{"formula": "CdZn3O4", "sg": "R-3m", "xc": "DFT-PBEsol", "mean atomic volume [Å^3/atom]": 10.5}